Computed values

## Langmuir–Hinshelwood step H2O* + F* → HF* + OH* on the (0001) surface of Ru precovered with 11.8 F per nm², slab area 1.02 × 10⁻¹⁴ cm² per cell
optB88-vdW//rev-vdW-DF2 results
remark: the same calculation in rev-vdW-DF2 missed its lab check on clean surfaces' barriers
activation barrier from reactants adsorbed at infinite separation: 1.03 eV

## reaction Cu(dmap)* + H* → Cu* + Hdmap* on Al/Cu-terminated η2-CuAl(001) (axes b < c < a), Hdmap: 1-dimethylamino-2-propanol, dmap: 1-dimethylamino-2-propoxide
RPBE//rev-vdW-DF2 results
remark: the saddle is only one stage's, and another may be higher; DFT didn't follow the whole path
activation barrier from reactants adsorbed at infinite separation: 2.02 eV

## conversion of adsorbed CH2C(O)CHC(CH)O and adsorbed oxygen into adsorbed CHC(O)CHC(CH)O and adsorbed OH on Ir(100)
rev-vdW-DF2 results
remark: this method missed its lab check
activation barrier from reactants adsorbed at infinite separation: 1.17 eV

## reaction NH3* + F* → NH2* + HF* on the Si/Ti-terminated Ti5Si3(0001) surface
r2SCAN+rVV10//rev-vdW-DF2 results
remark: the same calculation in rev-vdW-DF2 missed its lab check; run without spin, with rev-vdW-DF2's change with spin added; the program warned about an electronic state
activation barrier from reactants adsorbed at infinite separation: 2.24 eV

## MoBr4 + SiCl3 → MoBr3 + SiBrCl3 reaction with all species adsorbed on Si-terminated Mo5Si3(110)
RPBE//rev-vdW-DF2 results
remark: the path's real top is probably higher; only an estimate, as no saddle converged
activation barrier from reactants adsorbed at infinite separation: 0.51 eV

## Langmuir–Hinshelwood step Mo(C6H6)(CO)3* + O* → Mo(C6H6)(CO)2* + CO2* on the (110) surface of Mo precovered with 9.1 O per nm², slab area 1.75 × 10⁻¹⁴ cm² per cell
r2SCAN+rVV10//rev-vdW-DF2 results
remark: the same calculation in rev-vdW-DF2 missed its lab check on clean surfaces' barriers; the barrier may be far too high, as the path may not begin at the reactant's lowest pose
activation barrier from reactants adsorbed at infinite separation: 4.78 eV

## reaction Rh(EtCp)(cod)* + O* → Rh(EtCp)* + cyclo[CH(O)CH2CH2CHCHCH2CH2CH]* on Rh(111) precovered with 7.6 O per nm², 1.57 nm² cell, cod: 1,5-cyclooctadiene
rev-vdW-DF2 results
remark: this method missed its lab check on clean surfaces' barriers; includes a transfer of charge that depends on the cell, and is probably overstated; the layer has a lower arrangement that the search missed; the barrier may be too high, as the path starts above the reactants' lowest state; the layer rearranges into a higher form than its reference, and a lower one may exist; the search may have missed a lower arrangement of the layer; only an estimate, as no saddle converged
activation barrier from reactants adsorbed at infinite separation: 2.42 eV

## reaction Hf(N(CH3)2)2CpN* + H* → Hf(N(CH3)2)CpN* + HN(CH3)2* on Hf/N-terminated HfN(100)
optB88-vdW//rev-vdW-DF2 results
remark: the same calculation in rev-vdW-DF2 missed its lab check; a much lower path may exist
activation barrier from reactants adsorbed at infinite separation: 2.15 eV